Calculated properties

DFT-HSE06 predicts that the Va<sub>O</sub>–Sc<sub>Zr</sub> complex in baddeleyite (zirconium(IV) oxide) (charge 0, spin 1/2, on the O site with 3 Zr at a mean 2.09 Å, about C1 symmetry, nucleus: Zr with 6 O at 2.04 to 2.26 Å, 3.45 Å from the atom with the most spin) (remark: hardly checked against measurements for such a metal; much of the isotropic part may be the PAW potential's error; the isotropic part is numerically unsure by about 3 MHz; the orbital term is left out, and may be large; the isotropic part lacks core polarization) has an isotropic ⁹¹Zr hyperfine coupling a of -38.8 MHz.

DD-PBE0 on HSE06 geometries predicts that the Ti<sub>Hf</sub>–La<sub>Hf</sub> complex in ordered Hf<sub>0.5</sub>Zr<sub>0.5</sub>O<sub>2</sub> (space group Pc, No. 7) (polar orthorhombic phase, Hf and Zr in alternate (001) planes, charge 0, spin 1/2, about C1 symmetry, nucleus: Zr with 7 O at 2.03 to 2.29 Å, 2.26 Å from the atom with the most spin) (remark: hardly checked against measurements for such a metal; a lower, rearranged state exists; the isotropic part is numerically unsure by about 3 MHz; the isotropic part lacks core polarization) has an isotropic ⁹¹Zr hyperfine coupling a of 5.85 MHz.

r2SCAN on HSE06 geometries gives N on O's site next to a vacancy of O in ZrSiO4 (space group I41/amd) (charge +2, spin 1/2, about Cs symmetry, nucleus: Zr with 6 O at 2.05 to 2.33 Å and 1 N at 2.23 Å, 2.23 Å from the atom with the most spin) (remark: the isotropic part is numerically unsure by about 3 MHz; the isotropic part lacks core polarization; in a test radical the isotropic part was over 25% off the all-electron value) an isotropic ⁹¹Zr hyperfine coupling a of 15.6 MHz.